Calculations on HexSH adsorbed on bare monoclinic WO3(001) (coverage 0.92 per nm², intact) with RPBE-D3//r2SCAN+rVV10 (remark: not checked against measurements) yield an adsorption energy E_ads (negative = exothermic) of -1.20 eV.

Calculations on an O atom (neighbours Ga at 1.83 Å (which has 4 O), Ga at 1.88 Å (4 O), Zn at 2.07 Å (5 O); 3.77 Å from the defect) at an O vacancy (charge 0; the missing O was bonded to 1 In, 2 Ga and 1 Zn; nearest metals Zn at 1.5 Å, Ga at 1.7 Å, Ga at 2.3 Å, In at 2.4 Å and Ga at 3.7 Å) in amorphous InGaZnO4 of low density (5.53 g/cm³) with r2SCAN ΔSCF (remark: not checked against measurements; a learned potential made the glass) yield an O 1s chemical shift in binding energy, referenced to the average of all O sites in the defect-free film of 0.11 eV.

Calculations on the gas-phase dissociation SiEt2Cl2 → SiEt2Cl + Cl with r2SCAN-D4//ωB97X-D3(BJ) (remark: not checked against measurements) yield a bond dissociation energy at 0 K of 4.85 eV.

Calculations on a Ga atom (bonded to 4 O; 3.85 Å from the defect) at an O vacancy (charge 0; the missing O was bonded to 1 In, 2 Ga and 1 Zn; nearest metals Ga at 1.6 Å, In at 1.7 Å, Ga at 2.1 Å, Zn at 2.5 Å and Zn at 3.6 Å) in amorphous In-Ga-Zn-O (In:Ga:Zn = 1:2:1) with HSE06 on r2SCAN geometries (remark: such values missed their lab check; a learned potential made the glass) yield a gallium-71 quadrupolar coupling C_Q of -9.0 MHz.

Calculations on the gas-phase DI channel e⁻ + CF₃I → 2e⁻ + CF₂I⁺ + F with B2GP-PLYP-D3(BJ)//ωB97X-D3(BJ) (remark: this method's mean absolute error is over its lab check's limit) yield a minimum energy thermochemically required for the reaction at 0 K of 13.09 eV.

Calculations on an extra Al atom in amorphous Ti42C17N41 (relaxed from the largest voids, mean over sites) with r2SCAN (remark: not checked against measurements; a learned potential made the glass) yield a heat of solution relative to bulk Al of -0.84 eV.

With B3LYP-D4/C-PCM with 12 explicit outer waters, we obtain for the aqueous [V(OH)₃(H₂O)₃] complex (octahedral, triplet) an average V–OH bond length of 1.942 Å, an average vanadium–water bond length of 2.158 Å, an average number of hydrogen bonds donated to outer-sphere water molecules of 6.5 and a ⟨n_HB⟩ accepted from outer-shell waters of 5.5.

With ωB97X-D3(BJ), we obtain for gaseous ScHCl2 a magnitude of the dipole moment of 0.46 D.